Relaxed structures from a DFT study of gaseous TiH(iPr)3; name: hydridotriisopropyltitanium

They can include metastable forms and fragments. An ion may have rearranged or come apart. Learned potentials proposed many of the starting structures.

The neutral form of TiH(iPr)3 (9 C, 22 H and 1 Ti atoms, singlet), relaxed in ωB97X-D3(BJ):
32
pbc="F F F"
Ti -0.853 -0.433 -0.174
H -2.258 -1.456 -0.181
C 0.486 -2.563 -1.647
C 0.596 -1.043 -1.501
C 2.018 -0.55 -1.253
H 1.033 -2.931 -2.535
H -0.559 -2.902 -1.751
H 0.913 -3.077 -0.77
H 0.191 -0.558 -2.418
H 2.062 0.545 -1.133
H 2.442 -0.999 -0.338
H 2.698 -0.816 -2.083
C 0.93 0.752 2.099
C -0.096 -0.308 1.723
C 0.369 -1.749 1.96
H 1.242 0.668 3.157
H 0.537 1.77 1.954
H 1.843 0.658 1.486
H -1.049 -0.14 2.272
H 0.453 -1.988 3.035
H 1.358 -1.927 1.507
H -0.331 -2.494 1.535
C -0.345 2.426 -1.177
C -1.435 1.453 -0.737
C -2.324 1.992 0.388
H 0.226 2.044 -2.039
H -0.764 3.407 -1.47
H 0.376 2.616 -0.363
H -2.076 1.183 -1.606
H -3.052 1.239 0.742
H -2.91 2.871 0.063
H -1.722 2.305 1.257

The cation of TiH(iPr)3 (9 C, 22 H and 1 Ti atoms, charge +1, doublet), relaxed in ωB97X-D3(BJ):
32
pbc="F F F"
Ti -0.224 0.489 0.329
H 1.084 -1.123 0.769
C 1.328 2.184 1.292
C -0.138 2.039 1.621
C -0.446 1.091 2.757
H 2 2.222 2.165
H 1.529 3.048 0.644
H 1.73 1.281 0.73
H -0.736 2.956 1.577
H 0.274 1.122 3.591
H -0.392 0 2.433
H -1.463 1.219 3.152
C 1.892 -2.789 -0.256
C 1.055 -1.509 -0.287
C 1.583 -0.478 -1.292
H 1.492 -3.506 0.474
H 1.885 -3.267 -1.247
H 2.936 -2.567 0.01
H 0.008 -1.779 -0.526
H 0.982 0.457 -1.423
H 2.615 -0.18 -1.061
H 1.562 -0.91 -2.303
C -2.496 -0.257 -0.135
C -1.627 0.501 -1.125
C -1.613 0.001 -2.558
H -2.005 -0.396 0.884
H -3.44 0.241 0.131
H -2.71 -1.286 -0.462
H -1.84 1.591 -1.061
H -0.914 0.585 -3.178
H -2.606 0.074 -3.033
H -1.307 -1.058 -2.611

The anion of TiH(iPr)3 (9 C, 22 H and 1 Ti atoms, charge -1, doublet), relaxed in ωB97X-D3(BJ):
32
pbc="F F F"
Ti -0.53 -0.693 0.614
H -1.41 -1.869 1.726
C 1.257 -0.943 -2.028
C 0.307 -1.703 -1.103
C -0.957 -2.161 -1.84
H 1.53 -1.514 -2.944
H 2.199 -0.683 -1.516
H 0.811 0.008 -2.374
H 0.832 -2.602 -0.711
H -1.666 -2.673 -1.163
H -1.498 -1.301 -2.278
H -0.752 -2.862 -2.679
C 1.826 1.413 0.995
C 1.202 0.15 1.592
C 2.26 -0.921 1.867
H 2.662 1.822 1.606
H 1.084 2.222 0.881
H 2.242 1.219 -0.012
H 0.72 0.421 2.56
H 3.072 -0.58 2.549
H 2.75 -1.243 0.929
H 1.816 -1.827 2.32
C -1.521 1.695 -1.083
C -1.974 0.855 0.114
C -2.244 1.735 1.339
H -1.428 1.089 -2.001
H -2.216 2.534 -1.318
H -0.53 2.154 -0.907
H -2.92 0.337 -0.159
H -2.59 1.138 2.203
H -3.01 2.523 1.16
H -1.325 2.26 1.663

The neutral form of Ti(iPr)3 (9 C, 21 H and 1 Ti atoms, doublet), relaxed in ωB97X-D3(BJ):
31
pbc="F F F"
Ti 0.026 -0.306 0.061
C 0.537 -2.753 -0.379
C 1.554 -1.719 0.075
C 2.301 -1.068 -1.08
H 0.866 -3.384 -1.224
H -0.412 -2.286 -0.779
H 0.209 -3.402 0.446
H 2.194 -2.061 0.896
H 3.161 -0.479 -0.727
H 2.659 -1.781 -1.847
H 1.651 -0.354 -1.649
C 1.222 1.753 0.649
C 0.141 1.732 -0.434
C 0.557 2.345 -1.765
H 2.217 1.983 0.236
H 1.385 0.753 1.168
H 1.027 2.43 1.495
H -0.781 2.212 -0.062
H -0.239 2.232 -2.519
H 1.46 1.86 -2.176
H 0.783 3.426 -1.692
C -2.131 0.513 2.273
C -1.678 -0.525 1.253
C -2.43 -0.511 -0.077
H -2.056 1.537 1.867
H -3.179 0.375 2.604
H -1.498 0.478 3.175
H -1.695 -1.539 1.691
H -3.095 0.36 -0.187
H -3.007 -1.422 -0.299
H -1.751 -0.398 -0.991

The cation of Ti(iPr)3 (9 C, 21 H and 1 Ti atoms, charge +1, singlet), relaxed in ωB97X-D3(BJ):
31
pbc="F F F"
Ti 0.008 -0.007 0.003
C 2.155 0.514 -0.986
C 0.846 1.102 -1.458
C 0.379 0.668 -2.845
H 2.739 0.025 -1.78
H 2.016 -0.355 -0.249
H 2.796 1.215 -0.435
H 0.768 2.185 -1.284
H 1.05 1.061 -3.627
H -0.635 1.037 -3.063
H 0.372 -0.43 -2.956
C -2.528 -1.45 0.428
C -1.415 -1.301 -0.605
C -0.32 -2.341 -0.553
H -3.216 -0.592 0.408
H -2.133 -1.543 1.454
H -3.124 -2.358 0.235
H -1.78 -1.103 -1.624
H 0.631 -1.965 -0.031
H 0.042 -2.668 -1.537
H -0.565 -3.219 0.062
C 0.144 2.41 1.689
C -0.401 0.985 1.711
C 0.475 -0.049 2.378
H 0.185 2.831 2.708
H -0.488 3.076 1.082
H 1.171 2.456 1.286
H -1.457 0.92 2.011
H 1.06 -0.693 1.629
H -0.071 -0.79 2.977
H 1.295 0.377 2.975

The anion of Ti(iPr)3 (9 C, 21 H and 1 Ti atoms, charge -1, triplet), relaxed in ωB97X-D3(BJ):
31
pbc="F F F"
Ti -0.596 0.794 -0.227
C 2.236 0.451 -1.048
C 1.075 1.312 -1.564
C 0.773 0.985 -3.03
H 3.148 0.515 -1.686
H 1.966 -0.622 -1.01
H 2.541 0.733 -0.024
H 1.375 2.379 -1.491
H 1.666 1.061 -3.693
H -0.001 1.652 -3.45
H 0.393 -0.049 -3.142
C -2.831 -1.331 0.267
C -1.659 -1.079 -0.687
C -0.755 -2.313 -0.775
H -3.531 -0.475 0.295
H -2.477 -1.48 1.305
H -3.432 -2.233 0.008
H -2.076 -0.887 -1.702
H 0.041 -2.184 -1.532
H -1.302 -3.247 -1.039
H -0.246 -2.514 0.187
C 0.586 2.092 2.25
C -0.267 0.855 1.946
C 0.397 -0.41 2.495
H 0.82 2.216 3.332
H 0.093 3.025 1.919
H 1.561 2.049 1.727
H -1.251 0.98 2.452
H 1.359 -0.616 1.986
H -0.234 -1.304 2.345
H 0.628 -0.354 3.584

The neutral form of TiH(iPr)2 (6 C, 15 H and 1 Ti atoms, doublet), relaxed in ωB97X-D3(BJ):
22
pbc="F F F"
Ti -0.123 0.199 -0.01
H -1.058 1.699 -0.094
C 1.575 0.891 -1.721
C 0.832 -0.428 -1.713
C -0.517 -0.451 -2.398
H 1.199 1.609 -0.925
H 2.646 0.749 -1.515
H 1.465 1.495 -2.639
H 1.449 -1.321 -1.85
H -0.828 -1.478 -2.64
H -1.345 -0.024 -1.746
H -0.603 0.171 -3.306
C 0.513 0.457 2.401
C -0.068 -0.796 1.781
C -1.577 -0.887 1.717
H 0.527 1.335 1.681
H -0.054 0.874 3.253
H 1.557 0.306 2.71
H 0.453 -1.728 2.019
H -2.118 -0.451 2.575
H -2.013 -0.299 0.847
H -1.912 -1.924 1.574

The cation of TiH(iPr)2 (6 C, 15 H and 1 Ti atoms, charge +1, singlet), relaxed in ωB97X-D3(BJ):
22
pbc="F F F"
Ti 0.019 -0.053 0.179
H 0.184 -0.527 1.796
C -1.756 -1.624 -0.295
C -1.799 -0.158 -0.614
C -2.227 0.792 0.466
H -2.526 -1.971 0.411
H -1.759 -2.256 -1.194
H -0.8 -1.92 0.269
H -1.987 0.133 -1.654
H -1.376 1.031 1.198
H -2.543 1.768 0.073
H -2.988 0.4 1.157
C 2.23 -0.794 -0.461
C 1.66 0.563 -0.754
C 1.757 1.621 0.305
H 2.42 -1.382 -1.369
H 3.121 -0.797 0.184
H 1.513 -1.442 0.161
H 1.633 0.889 -1.8
H 1.63 2.637 -0.093
H 0.935 1.515 1.102
H 2.658 1.573 0.933

The anion of TiH(iPr)2 (6 C, 15 H and 1 Ti atoms, charge -1, triplet), relaxed in ωB97X-D3(BJ):
22
pbc="F F F"
Ti -0.347 -0.164 1.515
H -1.116 -0.493 3.218
C -0.452 2.568 -0.137
C 0.47 1.779 0.799
C 1.85 1.595 0.155
H -1.422 2.799 0.34
H -0.682 1.998 -1.057
H -0.018 3.539 -0.477
H 0.604 2.382 1.726
H 1.787 0.957 -0.747
H 2.564 1.098 0.839
H 2.324 2.551 -0.169
C -0.654 -2.982 0.262
C -0.098 -1.614 -0.144
C -0.71 -1.154 -1.47
H -1.74 -2.928 0.473
H -0.179 -3.365 1.185
H -0.527 -3.768 -0.519
H 1 -1.723 -0.298
H -0.588 -1.893 -2.297
H -1.8 -0.976 -1.375
H -0.266 -0.205 -1.821
